{"formula": "Li5Ni3Si4", "sg": "P-3m1", "xc": "r²SCAN", "density [g/cm³]": 3.85, "energy above competing phases [meV/atom]": 30, "cohesive energy [eV/atom]": 3.75, "states at Fermi level [per eV per atom]": 0.23}
{"formula": "CoBeP", "sg": "Pnma, No. 62", "xc": "PBE", "density [g/cm³]": 5.12, "energy above competing phases [meV/atom]": 42, "cohesive energy [eV/atom]": 4.47, "states at Fermi level [per eV per atom]": 0.55}
{"formula": "CaMgNi6C2", "sg": "P4/mmm, No. 123", "xc": "PBE", "density [g/cm³]": 6.24, "energy above competing phases [meV/atom]": 41, "cohesive energy [eV/atom]": 4.86, "states at Fermi level [per eV per atom]": 0.77}
{"formula": "Ta2MoBC", "sg": "Cmcm, No. 63", "xc": "r²SCAN", "density [g/cm³]": 12.88, "energy above competing phases [meV/atom]": 89, "cohesive energy [eV/atom]": 7.65, "states at Fermi level [per eV per atom]": 0.37}
{"formula": "MnSnWO6", "sg": "P42nm", "xc": "r²SCAN+U", "density [g/cm³]": 7.10, "energy above competing phases [meV/atom]": 82}
{"formula": "Ca2Rh6B3", "sg": "P-6m2, No. 187", "xc": "r²SCAN", "density [g/cm³]": 8.01, "energy above competing phases [meV/atom]": 21, "cohesive energy [eV/atom]": 5.64, "states at Fermi level [per eV per atom]": 0.32}
{"formula": "TaWC2", "sg": "P6_3/mmc, No. 194", "xc": "r²SCAN", "density [g/cm³]": 14.69, "energy above competing phases [meV/atom]": 228, "cohesive energy [eV/atom]": 7.99, "states at Fermi level [per eV per atom]": 0.32}
{"formula": "Mn4Pt", "sg": "C2/m, No. 12", "xc": "r²SCAN", "density [g/cm³]": 9.42, "cohesive energy [eV/atom]": 4.08, "states at Fermi level [per eV per atom]": 0.72}